First-principles data

According to hybrid DFT (HSE06), C on O's site next to Ge on Zr's site in monoclinic ZrO2 (P21/c) (in its lowest form at each charge) (remark: not checked against measurements) has a change in formation energy at a hydrostatic volume change of -1.5% (charge +2, Fermi level at the valence band top) of 118 meV, a change in formation energy at a hydrostatic volume change of +1.5% (charge +2, Fermi level at the valence band top) of -149 meV, a change in formation energy at -2% biaxial strain in the (001) plane (charge +2, Fermi level at the valence band top) of -280 meV, a change in formation energy at +2% biaxial strain in the (001) plane (charge +2, Fermi level at the valence band top) of -62 meV, a change in formation energy at -1% strain under uniaxial stress along [100] (charge +2, Fermi level at the valence band top) of -85 meV and a change in formation energy at +1% strain under uniaxial stress along [100] (charge +2, Fermi level at the valence band top) of 76 meV.